Computed values

With r2SCAN, we obtain for Sc2ZrAu3 (P2/m, No. 10) a density of states at the Fermi level with spin-orbit coupling of 0.73 per eV per atom.
With r2SCAN, we obtain for SrSc2F8 (C2/m, No. 12) a modulus of rigidity of 31.8 GPa, a Young's modulus of 87.0 GPa, a Poisson's ratio of 0.37, a D_calc of 4.31 g cm⁻³, a hydrostatic bulk modulus of 109 GPa and a universal anisotropy factor A_U of 14.
With r2SCAN+U, we obtain for Ba2CrTiO6 (I4/mmm, No. 139) a distance between the nearest chromium and oxygen atoms of 1.93 Å, a distance between the nearest titanium and oxygen atoms of 1.97 Å and a distance between the nearest barium and oxygen atoms of 2.79 Å.
With r2SCAN+U+rVV10 shifted to the HSE06 gap, we obtain for RbGeVI6 (P312, No. 149) a theoretical absorption edge offset above E_g of 0.03 eV, an absorption threshold for vertical transitions at α = 10 μm⁻¹ of 1.43 eV, a 589 nm absorption coefficient due to k-conserving transitions of 5.4 per μm and an ideal solar cell efficiency for a 0.5 μm thick absorber with direct absorption only of 28.3 %.
With r2SCAN+rVV10, we obtain for Sr4AsS2Cl (I4/mmm) a distance between the nearest strontium and arsenic atoms of 2.98 Å, a distance between the nearest strontium and chlorine atoms of 3.05 Å and a distance between the nearest strontium and sulfur atoms of 3.05 Å.
With r2SCAN, we obtain for BiTcO4F (C2/m) a distance between the nearest technetium and oxygen atoms of 1.71 Å and a distance between the nearest bismuth and fluorine atoms of 2.22 Å.
With r2SCAN, we obtain for Zr5Co2In4 (Pbam, No. 55) a magnetization M of 0.00 Bohr magnetons per atom.
With r2SCAN+rVV10 shifted to the HSE06 gap, we obtain for La3YSe6 (P2_1/c, No. 14) an absorption threshold for vertical transitions at α = 1 μm⁻¹ of 3.06 eV, a theoretical absorption edge offset above E_g of 0.40 eV, an absorption threshold for vertical transitions at α = 10 μm⁻¹ of 3.32 eV, a 589 nm absorption coefficient due to k-conserving transitions of 0.00 per μm and an ideal solar cell efficiency for a 0.5 μm thick absorber with direct absorption only of 3.6 %.